{"compound": "PtCu3Zn6", "space_group": "P21/m, No. 11", "method": "DFT (r2SCAN)", "plasma frequency [eV]": 6.70, "Fermi-surface rms average of vF [×10⁵ m/s]": 9.54, "resistivity–mean free path product (ρλ) [×10⁻¹⁶ Ω m²]": 11.0, "minimum unscreened plasma frequency [eV]": 5.24, "maximum plasma frequency [eV]": 8.13, "resistivity scaling figure of merit ρλ for the best axis [×10⁻¹⁶ Ω m²]": 7.61}
{"compound": "Rh2HfIn", "space_group": "Fm-3m", "method": "DFT (r2SCAN)", "plasma frequency [eV]": 4.64, "Fermi-surface rms average of vF [×10⁵ m/s]": 4.63, "resistivity–mean free path product (ρλ) [×10⁻¹⁶ Ω m²]": 11.4, "spin polarization of the current [%]": 25}
{"compound": "HfSbSe4", "space_group": "C2/m, No. 12", "method": "r2SCAN+rVV10", "plasma frequency [eV]": 2.76, "Fermi-surface rms average of vF [×10⁵ m/s]": 4.79, "resistivity–mean free path product (ρλ) [×10⁻¹⁶ Ω m²]": 34.3, "minimum unscreened plasma frequency [eV]": 1.29, "maximum plasma frequency [eV]": 3.56, "resistivity scaling figure of merit ρλ for the best axis [×10⁻¹⁶ Ω m²]": 23.1}
{"compound": "Bi2CoSbO8", "space_group": "Cmmm", "method": "r2SCAN+U", "plasma frequency [eV]": 2.32, "Fermi-surface rms average of vF [×10⁵ m/s]": 4.56, "resistivity–mean free path product (ρλ) [×10⁻¹⁶ Ω m²]": 43.5, "minimum unscreened plasma frequency [eV]": 1.35, "maximum plasma frequency [eV]": 3.20, "resistivity scaling figure of merit ρλ for the best axis [×10⁻¹⁶ Ω m²]": 22.5}
{"compound": "BaCrRuP2", "space_group": "I-4m2", "method": "DFT (r2SCAN)", "plasma frequency [eV]": 3.31, "Fermi-surface rms average of vF [×10⁵ m/s]": 4.78, "resistivity–mean free path product (ρλ) [×10⁻¹⁶ Ω m²]": 22.2, "minimum unscreened plasma frequency [eV]": 1.60, "maximum plasma frequency [eV]": 3.90, "resistivity scaling figure of merit ρλ for the best axis [×10⁻¹⁶ Ω m²]": 16.5}
{"compound": "Ta2FeGa3", "space_group": "P63/mmc, No. 194", "method": "DFT (r2SCAN)", "plasma frequency [eV]": 2.45, "Fermi-surface rms average of vF [×10⁵ m/s]": 3.43, "resistivity–mean free path product (ρλ) [×10⁻¹⁶ Ω m²]": 30.0, "minimum unscreened plasma frequency [eV]": 2.42, "maximum plasma frequency [eV]": 2.50, "resistivity scaling figure of merit ρλ for the best axis [×10⁻¹⁶ Ω m²]": 28.3}
{"compound": "Sc8C3As2", "space_group": "C2/m", "method": "DFT (r2SCAN)", "plasma frequency [eV]": 1.67, "Fermi-surface rms average of vF [×10⁵ m/s]": 1.88, "resistivity–mean free path product (ρλ) [×10⁻¹⁶ Ω m²]": 36.0, "minimum unscreened plasma frequency [eV]": 1.24, "maximum plasma frequency [eV]": 1.89, "resistivity scaling figure of merit ρλ for the best axis [×10⁻¹⁶ Ω m²]": 28.2}
{"compound": "ZrNiIn", "space_group": "Pmma, No. 51", "method": "DFT (r2SCAN)", "plasma frequency [eV]": 2.63, "Fermi-surface rms average of vF [×10⁵ m/s]": 3.67, "resistivity–mean free path product (ρλ) [×10⁻¹⁶ Ω m²]": 26.8, "minimum unscreened plasma frequency [eV]": 1.06, "maximum plasma frequency [eV]": 4.21, "resistivity scaling figure of merit ρλ for the best axis [×10⁻¹⁶ Ω m²]": 10.5}